Computed values

compound, system, theory, remark, result
a bilayer of WSiGeN4 (N-Si-N-W-N-Ge-N from the bottom) in AbBcBbA AcCbCcA stacking, "sites lettered from the bottom, anions in capitals", optB86b-vdW, not checked against measurements, ΔE relative to AbBcBbA BaAcAaB stacking 81.32 meV per unit cell; vertical separation between the closest atomic planes of neighboring layers 3.433 angstrom; electrostatic potential difference (vacuum above minus vacuum below) -987.7 mV
bilayer of WSiGeN4 (N-Ge-N-W-N-Si-N from the bottom) on WSi2N4 midway between AbBcBbA BaAcAaB and AbBcBbA CbBaBbC stacking, "sites lettered from the bottom, anions in capitals, strained to a common lattice", optB86b-vdW, not checked against measurements, ΔE relative to AbBcBbA BaAcAaB stacking 30.74 meV per unit cell; vertical separation between the closest atomic planes of neighboring layers 3.027 angstrom; electrostatic potential difference (vacuum above minus vacuum below) 547.1 mV
a bilayer of MoSiGeN4 (N-Si-N-Mo-N-Ge-N from the bottom) on MoSi2N4 with its upper layer shifted 7/12 of the cell's long diagonal from AbBcBbA AcCbCcA stacking, "sites lettered from the bottom, anions in capitals, strained to a common lattice, AbBcBbA BaAcAaB is at 1/3", r2SCAN+rVV10, not checked against measurements, ΔE relative to AbBcBbA BaAcAaB stacking 44.32 meV per unit cell; vertical separation between the closest atomic planes of neighboring layers 3.131 angstrom; electrostatic potential difference (vacuum above minus vacuum below) -580.6 mV
a bilayer of MoSiGeN4 (N-Si-N-Mo-N-Ge-N from the bottom) on MoSiGeN4 (N-Ge-N-Mo-N-Si-N from the bottom) in AbBcBbA CbBaBbC stacking, "sites lettered from the bottom, anions in capitals", DFT-LDA, not checked against measurements, ΔE relative to AbBcBbA BaAcAaB stacking 50.28 meV per unit cell; vertical separation between the closest atomic planes of neighboring layers 3.195 angstrom; frequency of the shearing vibration between rigid layers 5.7 1/cm; rigid-layer breathing mode frequency 21.3 1/cm